polar orthorhombic ZrO₂ (space group Pca2_1) with 12.5% of the cations replaced by Gd and 12.5% by Nb, stress-free, one quasi-random Zr24Gd4Nb4O64 cell, uniform polarization reversal with oxygen crossing the cation planes, through Pbcm
functional: DFT (PBEsol)
remark: the same calculation in r2SCAN+rVV10 missed its lab check; real films switch at far lower fields
forward-switching intrinsic Ec, from the steepest gradient of the energy–polarization path: 13.3 MV/cm
intrinsic coercive field from max. dE/dP along the path, backward switching: 14.0 MV/cm

amorphous Si₃N₄ with areal densities of 4.3 × 10¹⁴ NH₂/cm² and 4.3 × 10¹⁴ NH/cm², surface N atom (bonded to 3 Si, and to C of the adsorbate; 1.4 Å below the adsorbate-free surface's top heavy atom) beside intact adsorbed butanal, coverage 0.86 per nm²
functional: r²SCAN+rVV10
remark: one small patch, and a learned potential made the glass; the surface is metastable, as it has a lower form; at best metastable, as a reacted form is lower
shortest N-Si bond distance: 1.85 Å
maximum bond distance r_max(N–Si): 1.92 Å
nitrogen–carbon bond distance to the adsorbate: 1.53 Å

O at the symmetric [1-210] tilt grain boundary with (20-21) boundary plane in hcp Ru, one solute atom per 0.72 nm²
functional: DFT (r2SCAN)
remark: only its sign was checked against measurements; the host has moments that may be an artifact
Δ(2γ_int) per solute atom in the Rice-Wang model, solute at its most stable site on either fracture surface (negative = embrittling): -2.98 eV
areal change in separation energy caused by the solute, for the most favorable site on either fracture surface: -0.67 J/m²

tungsten silicide (#139), randomly located carbon interstitial defects (C_i), 12.2 per 100 lattice sites
functional: r²SCAN on PBEsol geometries
remark: the interstitials may not be on their most stable site; a cell changed shape, which a film might not allow
estimated relative weight of W states in the Fermi-level PDOS: 78 %
estimated relative weight of Si states in the Fermi-level PDOS: 16 %
estimated relative weight of C states in the Fermi-level PDOS: 6 %

Al₈Mo₃ (#12), chlorine substituting for aluminum, the 4i Al site whose nearest neighbor is Al at 2.68 Å, cell with β = 101°
functional: RPBE
remark: not checked against measurements; may not be converged with the cell's size
E_f − E_f,min for Cl sites, Al-rich limit bounded by zero native defect formation energy: 2.43 eV
E_f − E_f,min for Cl sites, Mo-rich limit bounded by zero native defect formation energy: 0.06 eV
formation energy above that of the most favorable Cl site, for chemical potentials at the middle of their allowed range: 0.80 eV

m-hafnium(IV) oxide, fluorine interstitial defect, charge -1
functional: DFT (r2SCAN)
remark: such values missed their lab check
initial-state O 1s core-level shift (CLS) in binding energy vs. pristine bulk, mean over 2 atoms 3.1 Å from the defect centre: -0.15 eV
O 1s XPS binding energy shift from the pristine host (initial-state approximation, one atom 4.2 Å away from the defect center): -0.28 eV
O 1s XPS binding energy shift from the pristine host (initial-state approximation, one atom 4.6 Å away from the defect center): -0.31 eV

the gas-phase dissociative ionization e⁻ + InMeBr2 → InBr2 + CH3⁺ + 2 e⁻
functional: ωB97M-V//ωB97X-D3(BJ)
remark: not checked against measurements
thermochemical threshold Eth(0 K): 12.37 eV

iridium (#225), freestanding 1.77-nm-thick (110)-oriented thin film, 13 atomic layers, 300 K, current along [001]
functional: RPBE on rescaled r²SCAN geometries
remark: not checked against measurements
Sharvin conductance per unit width: 27.5 G₀/nm
Sharvin conductance per unit area: 1.19 ×10¹⁵ S/m²
ballistic G/A as a fraction of the bulk value: 0.594
conductivity ratio σ/σ_bulk assuming equal, constant relaxation times: 0.356

platinum monosilicide (#62), freestanding 0.54-nm-thick (010)-oriented thin film, 3 atomic layers
functional: PBEsol + non-self-consistent spin-orbit coupling on rescaled r²SCAN geometries
density of states at the Fermi level: 0.392 states/(eV atom)

wurtzite AlN co-doped with In (8.33% of cation sites) and Y (8.33% of cation sites), stress-free, one quasi-random Al40In4Y4N48 cell
functional: r²SCAN+rVV10
remark: not checked against measurements
a lattice parameter: 3.197 Å
unit-cell dimension along the c axis: 5.091 Å

a-InGaZnO₄ at a low density of 4.75 g/cm³, O vacancy (charge +1; the missing O was bonded to 1 In, 1 Ga and 1 Zn; nearest metals In at 1.8 Å, Zn at 2.0 Å, Ga at 2.8 Å, In at 3.6 Å and Zn at 4.0 Å)
functional: LAK on r²SCAN geometries
remark: not checked against measurements; a learned potential made the glass; this form is never the stable one in HSE06
standard deviation of the full EPR spectrum due to In, Ga and H hyperfine splittings: 422.9 mT
square root of the second central moment of the full EPR spectrum due to In, Ga and H hyperfine interactions without the nucleus contributing most: 2.2 mT
PR_spin (fraction of cell, ≈170 atoms): 0.033

α-PbO₂ phase of TiO₂ with 2 Ta substituting for Ti and 2 N for O per 8-formula-unit cell, lowest arrangement found, stress-free, space group P-1
functional: HSE06 on r²SCAN+rVV10 geometries
remark: not checked against measurements; the α-PbO2-type cell's phonons weren't tested
calculated energy band gap: 3.30 eV

incorporated water (one molecule, as H2O or two hydroxyls) in amorphous In-Ga-Zn-O with [In]:[Ga]:[Zn] = 1:3:2, at a site beside a void where it rests at charge 0 as two hydroxyls, with O bonded to Zn at 2.09 Å, In at 2.27 Å, In at 2.31 Å, and O bonded to Ga at 2.00 Å, Ga at 2.05 Å
functional: HSE06 (relaxed in HSE06)
remark: a learned potential made the glass; not checked against measurements, and a related check on crystals missed; one site in one model
energy of the hydroxyl pair with respect to the undissociated molecule: -0.09 eV

Cu₂O(100) with bridging OH at an areal density of 5.6/nm², standing in for copper's native oxide, reaction O-H* + HfCl4 → O-HfCl3* + HCl at a full inhibitor layer of acetylacetone (enol) (bound by Hacac + OH* → C5H7O2* + H2O; 2.8 per nm²), less one molecule per cell,, 1.43 nm² cell, gas at 10 Pa
functional: transition-state theory on optB88-vdW//r²SCAN+rVV10
remark: not checked against measurements; with estimated vibrations
log k (base 10, k in s⁻¹) for the surface reaction from the adsorbed state at 250 °C: 2.4
log10 of the rate constant of the reverse reaction in s⁻¹ at 250 °C: 11.2

substitutional F at the O site in a-InGaZnO with In:Ga:Zn = 2:1:3, at an O site originally bonded to Ga at 1.78 Å, Zn at 1.88 Å, Zn at 1.97 Å, Fermi level at the conduction band minimum, against ½F2 and ½O2
functional: DD-PBE0
remark: a learned potential made the glass; not checked against measurements; one site in one model
formation energy in charge state +1: -0.68 eV
formation energy in charge state -1: 0.03 eV

TaSiAs (#129), r2SCAN structure
functional: r²SCAN + Boltzmann transport with a constant relaxation time
remark: this method missed its lab check on Hall coefficients for a constant mean free path; the mean Hall coefficient's sign depends on the scattering that is assumed
ordinary RH at 295 K (H ∥ a, low-field limit, negative if electron-like): -2.16 ×10⁻¹⁰ m³/C
ordinary Hall resistivity per unit field ρH/B at 295 K for weak B along c (negative for electron-like conduction): -5.22 ×10⁻¹⁰ m³/C
ordinary RH at 295 K (low-field limit, directional average, negative if electron-like): -3.18 ×10⁻¹⁰ m³/C

amorphous In-Ga-Zn oxide (In:Ga:Zn = 5:1:3), In atom (with a share of the trapped electrons; neighbours O at 2.22, 2.22, 2.24 and 2.24 Å; nearest metal In at 2.75 Å; 3.97 Å from the defect) at interstitial H (charge -1; as a hydroxyl; nearest metals Zn at 2.6 Å, In at 2.6 Å, Zn at 3.0 Å, In at 3.0 Å and In at 3.2 Å)
functional: DFT (r2SCAN)
remark: not checked against measurements; a learned potential made the glass; it may ionize in a larger cell; metals trap two of the electrons, and in HSE06 such forms are almost never as stable as charge +1; includes a lasting rearrangement of the glass; without the cell's charged background, about 0.2 eV higher per unit of positive charge; with the core hole its sign may differ
initial-state indium 1s core-electron binding energy minus its mean value in the film without defects: 0.38 eV
initial-state chemical shift of the In 1s XPS binding energy from the same atom's defect-free value: 0.19 eV

dissociation of gaseous BiF into Bi and F atoms
functional: r²SCAN-D4//ωB97X-D3(BJ)
remark: not checked against measurements
dissociation energy at 0 K: 3.98 eV

gaseous TaCl(NH2), name: amidochlorotantalum
functional: PBE0-D3(BJ)//ωB97X-D3(BJ)
remark: not checked against measurements; a ground state's spin is unsure
first vertical ionization energy: 7.23 eV
AIE: 7.01 eV
VEA: 0.74 eV
adiabatic electron affinity Eea: 0.82 eV
vertical detachment energy (VDE) of the anion: 0.99 eV

the gas-phase reaction NbCl4(NHMe) → NbCl4 + NHMe
functional: a collision-limit estimate on PBE0-D3(BJ)
remark: not checked against measurements
common logarithm of an upper bound on the high-pressure-limit rate constant in s⁻¹ at 200 °C: -8.3
common logarithm of an upper bound on the high-pressure-limit rate constant in s⁻¹ at 300 °C: -3.6
common logarithm of an upper bound on the high-pressure-limit rate constant in s⁻¹ at 400 °C: -0.2

wurtzite GaN with Y on 8.33% of the cation sites, (0001) film at +2% biaxial strain, one quasi-random Ga44Y4N48 cell
functional: r²SCAN+rVV10
mean net Bader charge of Ga: 1.65 e
mean net Bader charge of Y: 2.02 e
mean net Bader charge of N: -1.68 e

zinc monoxide, lithium substituting for zinc, in its lowest form at each charge
functional: hybrid DFT (HSE06)
remark: not checked against measurements
formation energy change ΔE_form at the VBM for defect charge -1 and a -1.5% hydrostatic change in cell volume: -52 meV
formation energy change ΔE_form at the VBM for defect charge -1 and a +1.5% hydrostatic change in cell volume: 42 meV
ΔE_form (-2% biaxial strain, (001) plane, q = -1, EF at VBM): -98 meV
ΔE_form (+2% biaxial strain, (001) plane, q = -1, EF at VBM): 65 meV
formation enthalpy change of the defect in charge state -1 with uniaxial loading along [100] to -1% strain, preferred orientation, Fermi energy at the valence-band edge: -29 meV
formation enthalpy change of the defect in charge state -1 with uniaxial loading along [100] to +1% strain, preferred orientation, Fermi energy at the valence-band edge: -5 meV

o-Hf₀.₅Zr₀.₅O₂(100) on a-SiO₂, O atom (bonded to 1 Si at 1.62 Å and 1 Zr at 2.06 Å with an angle of 120°; 2.5 Å from the defect's centre; 0.5 Å into the amorphous SiO2 from the interface) at an O vacancy (charge 0; 1.8 Å into the orthorhombic Hf0.5Zr0.5O2 from the interface) in a stack
functional: HSE06 ΔSCF
remark: atoms' shifts narrowly missed their lab check; one small model of the interface; the alloy is an ordered stand-in; includes this model's interface dipole
core-level O 1s binding-energy shift (relative to the mean line inside the orthorhombic Hf0.5Zr0.5O2 without the defect): -0.57 eV

In(CH₃)₃ + SiH₂Cl₂ → In(SiHCl₂)(CH₃)₂ + CH₄ (silylation, gas phase)
functional: ωB97M-V//ωB97X-D3(BJ)
Eckart tunneling correction factor for the highest transition state at 100 °C: 6.5
Eckart tunneling correction factor for the highest transition state at 200 °C: 2.7
Eckart tunneling correction factor for the highest transition state at 300 °C: 1.9
Eckart tunneling correction factor for the highest transition state at 400 °C: 1.6